Computed values

When diamond-cubic Ge (Fd-3m) is calculated with DFT (PBEsol), the bulk modulus is 68 GPa. In experiments on it, the bulk modulus is 77 GPa (diamond structure, single crystal).
We ran DFT (r2SCAN) on TaVGe (Imma) and found that its bulk modulus is 203 GPa.
We ran rigid-ion Morse (force field) on Co<sub>2</sub>Ge<sub>3</sub>O<sub>8</sub> (No. 12) and found that its bulk modulus is 155 GPa.
When CsRbAgP (cesium rubidium silver phosphide) (No. 40) is calculated with PET-OMat-S+D3(BJ) (machine-learned potential), the bulk modulus is 21 GPa.